First-principles data

At the r²SCAN+rVV10 level, AgLaBaTe2Se in Cmcm, no. 63 shows a one-dimensional rms displacement of Ag atoms at 0 K of 0.048 angstrom, a one-dimensional rms displacement of Ba atoms at 0 K of 0.042 angstrom, a one-dimensional rms displacement of La atoms at 0 K of 0.037 angstrom, a one-dimensional rms displacement of Te atoms at 0 K of 0.040 angstrom and a one-dimensional rms displacement of Se atoms at 0 K of 0.044 angstrom.

At the r²SCAN level, GaCoMnTa in F-43m, no. 216 shows a one-dimensional rms displacement of Ta atoms at 0 K of 0.026 angstrom, a one-dimensional rms displacement of Mn atoms at 0 K of 0.035 angstrom, a one-dimensional rms displacement of Co atoms at 0 K of 0.036 angstrom and a one-dimensional rms displacement of Ga atoms at 0 K of 0.036 angstrom.

At the r²SCAN level, Fe3Sc2Si in P6_3/mmc, no. 194 shows a one-dimensional rms displacement of Sc atoms at 0 K of 0.044 angstrom, a one-dimensional rms displacement of Fe atoms at 0 K of 0.039 angstrom and a one-dimensional rms displacement of Si atoms at 0 K of 0.048 angstrom.

At the r²SCAN+U level, Cs2VF6 in Cmcm shows a one-dimensional rms displacement of Cs atoms at 0 K of 0.048 angstrom, a one-dimensional rms displacement of V atoms at 0 K of 0.045 angstrom and a one-dimensional rms displacement of F atoms at 0 K of 0.075 angstrom.

At the r²SCAN+U level, CrMnCoO4 in P4_122, no. 91 shows a one-dimensional rms displacement of Co atoms at 0 K of 0.040 angstrom, a one-dimensional rms displacement of Mn atoms at 0 K of 0.037 angstrom, a one-dimensional rms displacement of Cr atoms at 0 K of 0.036 angstrom and a one-dimensional rms displacement of O atoms at 0 K of 0.052 angstrom.

At the r²SCAN level, Ba5Ru2O11 in C2/c, no. 15 shows a one-dimensional rms displacement of Ba atoms at 0 K of 0.038 angstrom, a one-dimensional rms displacement of Ru atoms at 0 K of 0.032 angstrom and a one-dimensional rms displacement of O atoms at 0 K of 0.066 angstrom.

At the r²SCAN level, Ti2PdBa4O10 in Cmce, no. 64 shows a one-dimensional rms displacement of Ba atoms at 0 K of 0.038 angstrom, a one-dimensional rms displacement of Pd atoms at 0 K of 0.031 angstrom, a one-dimensional rms displacement of Ti atoms at 0 K of 0.038 angstrom and a one-dimensional rms displacement of O atoms at 0 K of 0.061 angstrom.

At the r²SCAN level, stannite-type SnHgCu2Se4 shows a one-dimensional rms displacement of Cu atoms at 0 K of 0.055 angstrom, a one-dimensional rms displacement of Hg atoms at 0 K of 0.045 angstrom, a one-dimensional rms displacement of Sn atoms at 0 K of 0.039 angstrom and a one-dimensional rms displacement of Se atoms at 0 K of 0.044 angstrom.

At the r²SCAN level, Sn3WP6O24 in R3, no. 146 shows a one-dimensional rms displacement of Sn atoms at 0 K of 0.031 angstrom, a one-dimensional rms displacement of W atoms at 0 K of 0.027 angstrom, a one-dimensional rms displacement of P atoms at 0 K of 0.039 angstrom and a one-dimensional rms displacement of O atoms at 0 K of 0.061 angstrom.

According to r²SCAN+U, BaCrF5 in P212121 has a one-dimensional rms displacement of Ba atoms at 0 K of 0.039 angstrom, a one-dimensional rms displacement of Cr atoms at 0 K of 0.040 angstrom and a one-dimensional rms displacement of F atoms at 0 K of 0.065 angstrom.

At the r²SCAN level, KGa(SeO3)2 in Pnma shows a one-dimensional rms displacement of K atoms at 0 K of 0.063 angstrom, a one-dimensional rms displacement of Ga atoms at 0 K of 0.039 angstrom, a one-dimensional rms displacement of Se atoms at 0 K of 0.038 angstrom and a one-dimensional rms displacement of O atoms at 0 K of 0.061 angstrom.

At the r²SCAN level, Eu2H3Br in P-3m1, no. 164 shows a one-dimensional rms displacement of Eu atoms at 0 K of 0.038 angstrom, a one-dimensional rms displacement of H atoms at 0 K of 0.148 angstrom and a one-dimensional rms displacement of Br atoms at 0 K of 0.048 angstrom.

According to r²SCAN, high-pressure UO3 has a one-dimensional rms displacement of U atoms at 0 K of 0.027 angstrom and a one-dimensional rms displacement of O atoms at 0 K of 0.061 angstrom.

At the r²SCAN level, AgLaOSe in P4/nmm, no. 129 shows a one-dimensional rms displacement of Ag atoms at 0 K of 0.050 angstrom, a one-dimensional rms displacement of La atoms at 0 K of 0.034 angstrom, a one-dimensional rms displacement of O atoms at 0 K of 0.057 angstrom and a one-dimensional rms displacement of Se atoms at 0 K of 0.044 angstrom.

According to r²SCAN, K2IrCl5·H2O in Pnma, no. 62 has a one-dimensional rms displacement of K atoms at 0 K of 0.072 angstrom, a one-dimensional rms displacement of Ir atoms at 0 K of 0.036 angstrom, a one-dimensional rms displacement of O atoms at 0 K of 0.070 angstrom, a one-dimensional rms displacement of H atoms at 0 K of 0.145 angstrom and a one-dimensional rms displacement of Cl atoms at 0 K of 0.063 angstrom.

At the r²SCAN level, B19 IrW shows a one-dimensional rms displacement of W atoms at 0 K of 0.026 angstrom and a one-dimensional rms displacement of Ir atoms at 0 K of 0.025 angstrom.